Simulation summary

Within PBEsol+D3(BJ), Sn2SiGeO8 (P1, #1) (remark: doubtful: it includes the strain energy of another functional's geometry) is found to have a ΔH_mix relative to SnSiO4 (Pc) and SnGeO4 (Pc) of 3.357 meV/atom.